DFT results

Task: estimate the r2SCAN+rVV10 result for a Nb atom (bonded to 5 F, and to O of the surface) of intact adsorbed NbF5 on hydroxylated α-Al2O3 (0001) facet with bridge-bonded OH at a surface concentration of 15.3/nm² (coverage 0.73 per nm²) (remark: a bond of the surface opens).
Answer: shortest bond length Nb-F 1.86 Å, longest bond length Nb-F 1.92 Å, bond length Nb-O (to the surface) 2.12 Å and height above the adsorbate-free surface's top heavy atom 2.5 Å